- electron-induced dipolar dissociation of gaseous SnOF into O⁻ and SnF⁺: ωB97M-V//ωB97X-D3(BJ) (remark: not checked against measurements) E$_{th}$ (thermochemical, 0 K) 9.19 eV
- AlN:Lu (16.7 cat%), layered hexagonal structure with the layers fixed flat, clamped to the wurtzite phase's (0001) plane at +3% biaxial strain, one quasi-random Al40Lu8N48 cell: LDA (remark: not checked against measurements) relative energy with respect to the wurtzite film 154.5 meV per formula unit
- indium gallium zinc oxide (No. 10), Li$_\text{Zn}$–F$_\text{i}$ pair, with its cations ordered, in its lowest form at each charge: HSE06 (remark: the pair may not be bound; not checked against measurements) double acceptor level (−1/−2) above E$_{v}$ 1.53 eV, ∂(ε(-1/-2) − E$_{VBM}$)/∂P -10 meV/GPa, pressure coefficient of the depth of the (-1/-2) charge transition level below the conduction band edge 33 meV/GPa
- ordered Ga$_{0.125}$Al$_{0.875}$N (No. 8), Na$_\text{Al}$ center, an ordered alloy, on the 2a site with 4 N neighbours at a mean 1.90 Å: r2SCAN net atomic charge of Na from Bader analysis, defect charge state -2 0.81 e
- clean silicon (001) surface with a 2×1 reconstruction, reaction AsH3(g) → AsH2* + H* (dissociative adsorption) at the two atoms of one dimer (bare Ge and bare Ge), 2.36 nm² cell: transition-state theory on RPBE//r²SCAN+rVV10 (remark: r2SCAN+rVV10 missed its lab check on barriers) log10(rate/s⁻¹) per free site from the gas at 1 Torr, 400 °C -1.3, log10(rate/s⁻¹) per free site from the gas at 1 Torr, 600 °C -0.4, log10(rate/s⁻¹) per free site from the gas at 1 Torr, 800 °C 0.2, log10(rate/s⁻¹) per free site from the gas at 1 Torr, 1000 °C 0.7
- otherwise H-passivated GaN(0001) slab with the 2×2 N-adatom structure, reaction Cl* → Cl(g) (desorption of a radical) at a surface Ga atom, 1.05 nm² cell: HSE06-D3(BJ)//r²SCAN+rVV10 (remark: not checked against measurements) E$_{des}$ 5.11 eV
- Si-doped polar orthorhombic (Pca2_1) HfO$_{2}$ with Si on 6.25% of the cation sites and uncompensated vacancies on 3.12% of the O sites, stress-free, one quasi-random Hf30Si2O62 cell, uniform polarization reversal with oxygen crossing the cation planes, through Pbcm: r²SCAN+rVV10 mean displacement of the anion sublattice relative to the cation sublattice 0.776 angstrom, effective charge of an anion over its travel -2.09 e
- gas-phase dissociation SnMe3(O2CH)⁻ (rearranged) → SnMe2(O2CH) + CH3⁻: ωB97M-V//ωB97X-D3(BJ) (remark: not checked against measurements) dissociation energy at 0 K 2.99 eV
- α-cristobalite SiO2(101) with 4.9 single silanols per nm², Zr atom (in Cl3H2HfO3Zr; bonded to 2 O and 3 Cl) of the adsorbed product of the step Hf-O-H* + ZrCl4 → Hf-O-ZrCl3* + HCl (earlier: HfCl4 binds at O-H and loses Cl as HCl, then H2O replaces the grafted group's Cl with OH, releasing HCl (three times)), coverage 0.61 per nm²: r²SCAN on r²SCAN+rVV10 geometries (remark: the product may have lower forms) ground-state q$_{Bader}$(Zr) 2.46 e, final-state partial charge on Zr from Bader analysis, including the charge of the core hole 2.43 e, ΔN$_{Bader}$ of the adsorbate (core-hole state minus ground state, overestimates charge transfer) 0.11
- gaseous V(SH)4⁻, triplet, anion of: tetrakis(sulfanyl)vanadium: PBE0-D3(BJ)//ωB97X-D3(BJ) (remark: the singlet is spin-contaminated, so the true gap is probably about twice this) triplet-to-singlet electronic energy change 0.54 eV
- β-Si3N4 (P63/m), O on N's site next to Si on N's site, charge -2, on the N site with 3 Si at 1.73 to 1.74 Å, atom: N with 3 Si at 1.68 to 1.90 Å, 2.4 Å from the defect: HSE06 ΔSCF on r²SCAN geometries (remark: such values missed their lab check) nitrogen 1s core-electron binding energy minus its value at the same site in the defect-free lattice -1.76 eV, ΔE$_{B}$(N 1s) relative to the perfect-crystal N site average -1.66 eV
- gaseous Si(SiH3)Cl3, name: trichloro(silyl)silane: binary-encounter-Bethe (BEB) theory on Hartree-Fock orbitals with an ωB97M-V threshold (remark: not checked against measurements) Maxwellian electron-impact ionization rate coefficient at T$_{e}$ = 2 eV 2.3e-16 m³/s, Maxwellian electron-impact ionization rate coefficient at T$_{e}$ = 3 eV 2.4e-15 m³/s, Maxwellian electron-impact ionization rate coefficient at T$_{e}$ = 5 eV 1.9e-14 m³/s, Maxwellian electron-impact ionization rate coefficient at T$_{e}$ = 10 eV 1.1e-13 m³/s
- otherwise H-passivated 4H-SiC(000$\bar{1}$) surface with bilayer-high steps, reaction SiH3CH3(g) → SiH2CH3* + H* (dissociative adsorption; SiH2CH3 goes to the C atom and H to the Si atom) at an atom of a step's edge and the lower terrace's nearest (bare Si and bare C), 2.62 nm² cell: transition-state theory on HSE06-D3(BJ)//r²SCAN+rVV10 (remark: r2SCAN+rVV10 missed its lab check on barriers; a barrierless path may exist; a lower path may exist; the saddle may be that of another motion) log10(rate/s⁻¹) per free site from the gas at 1 Torr, 1350 °C 4.3, log10(rate/s⁻¹) per free site from the gas at 1 Torr, 1600 °C 4.1
- tin on the boron site in freestanding monolayer h-BN: r²SCAN+rVV10 ground-state charge for electron chemical potential at midgap -1 e
- an O vacancy with added F near the interface of amorphous Al2O3 on amorphous InGaZn4O7, 0.1 Å into the amorphous Al2O3 from interface 1: HSE06 (remark: one site in one model; a nearby site is lower; a lower state of another sort isn't counted; a lower structure may be missing; not checked against measurements) energy to release F to an interstitial site 3.7 Å into amorphous Al$_{2}$O$_{3}$, Fermi level at the VBM of amorphous InGaZn$_{4}$O$_{7}$ 1.63 eV, E$_{b}$ (positive if bound) vs. interstitial F 3.7 Å into amorphous Al$_{2}$O$_{3}$, E$_{F}$ at mid-gap of amorphous InGaZn$_{4}$O$_{7}$ 2.20 eV, F dissociation energy to interstitial F 3.7 Å into a-Al$_{2}$O$_{3}$, E$_{F}$ at the CBM of a-InGaZn$_{4}$O$_{7}$ 2.20 eV
- anatase TiO$_{2}$ co-doped with 2 Al on Ti and 2 Cl on O sites per 8 formula units, lowest arrangement found, stress-free, space group P-1, the ideal anatase cell's axes a ≤ b: PBEsol on r²SCAN+rVV10 geometries (remark: not checked against measurements) ⟨Z*$_{aa}$⟩ of O -2.88 e, mean Born effective charge Z*$_{bb}$ of O -2.64 e, average Born effective charge of O along the c axis -1.92 e, ⟨Z*$_{aa}$⟩ of Cl -0.46 e, mean Born effective charge Z*$_{bb}$ of Cl -1.77 e, average Born effective charge of Cl along the c axis -1.34 e
- intermetallic ScNiGa$_{2}$ (No. 63), r2SCAN structure, axes a < c < b: LAK + Boltzmann transport with a constant mean free path (remark: the same calculation in r2SCAN missed its lab check) ordinary Hall coefficient R$_{0}$ at 295 K in a weak field parallel to a (negative for electron-like carriers) 1.42 ×10⁻¹⁰ m³/C, weak-field ordinary Hall coefficient at 295 K with the magnetic field along the b axis 6.04 ×10⁻¹⁰ m³/C, low-field ordinary Hall coefficient R$_{H}$ at 295 K for B ∥ c 2.65 ×10⁻¹⁰ m³/C, orientationally averaged weak-field ordinary Hall coefficient at 295 K 3.37 ×10⁻¹⁰ m³/C
- amorphous In-Zn oxide (In:Zn = 1:5), In atom (bonded to 6 O; 3.80 Å from the defect) at an O vacancy (charge 0; the missing O was bonded to 4 Zn; nearest metals Zn at 1.5 Å, Zn at 1.8 Å, Zn at 2.0 Å, Zn at 2.4 Å and Zn at 3.2 Å): r2SCAN (remark: such values missed their lab check, which had only other elements; a learned potential made the glass) indium-115 quadrupolar coupling C_Q -182 MHz, asymmetry parameter η of the electric field gradient tensor 0.82
- a single Ru adatom at a B step (with a triangular microfacet), with Co in every third site of its edge, of Ru(0001): transition-state theory on PBEsol (remark: the same calculation in r2SCAN+rVV10 missed its lab check on barriers; functionals disagree on its spin; the added element's arrangement is assumed) hopping rate per path along the step edge, at its foot, at 25 °C 12 s⁻¹, hopping rate per path along the step edge, at its foot, at 100 °C 2000 s⁻¹, hopping rate per path along the step edge, at its foot, at 250 °C 670000 s⁻¹, hopping rate per path along the step edge, at its foot, at 400 °C 1.7e+07 s⁻¹
- Ru_i in amorphous Si$_{3}$N$_{4}$, mean over cells' lowest sites: PBEsol on r²SCAN geometries (remark: not checked against measurements; a learned potential made the glass; the guest binds to a flaw of the glass in some cells; charge or spin leaves the guest in some cells; an electronic state is unsure; inside a band) transition level (+4/+3) above E$_{v}$ -0.98 eV
- amorphous SiBCN with 8% H (modelled as Si28B24N54C8H10), reaction B-C + HF → B-F + H-C of one molecule with one B-C bond, at one 1.57 Å bond picked as typical, with the attacked B bonded to 2 N and 1 C, and the leaving C to 2 B and 2 Si at angles of 108°, 113° and 114° to the bond: r²SCAN on r²SCAN+rVV10 geometries (remark: the same calculation in r2SCAN+rVV10 missed its lab check on reaction energies; the glass is a bond-switching model; this glass's gap and easiest reactions may be those of defects; the molecule splits at another bond first) energy change on reaction, starting from the free gas and the gas-free glass (negative when favoured) -0.89 eV
- In(OH)$_{2}$(H$_{2}$O)–PH$_{2}$ + H2O (aqueous In–P cleavage assisted by NH$_{3}$, InP cluster model), 3 further explicit waters, etchant at 1 mol/L, hydrolysis: r²SCAN-D4/SMD//B3LYP-D4 (remark: this method missed its lab check; in ωB97M-V/SMD it lies below a neighboring minimum, so is no barrier from that side; includes the metal's uptake of water; the metal may hold too few waters) Gibbs free energy change ΔG on going from the separated reactants to the second TS (In–P scission) at 25 °C 16.5 kJ/mol
- Ar + Cd system (two neutral atoms in free space), lowest electronic state found, classical scattering by the repulsive part of the potential, by centre-of-mass energy: scalar-relativistic ωB97M-V (remark: not checked against measurements; the basis may hold a barely bound electron too tightly) σ$_{MT}$(E = 3000 eV) 0.657 Å²
- bare TiSi$_{2}$(001) in the C54 phase, tetrakis(dimethylamido)hafnium adsorbed on a full inhibitor layer of butanethiol (bound by BuSH → C4H9S* + H*; 5.1 per nm²), less one molecule per cell,, 1.57 nm² cell, gas at 10 Pa: transition-state theory on r²SCAN+rVV10 (remark: not checked against measurements; the slab has a lower form; with estimated vibrations) log10 θ$_{mol}$,eq (fractional, non-reactive) at 250 °C -8.4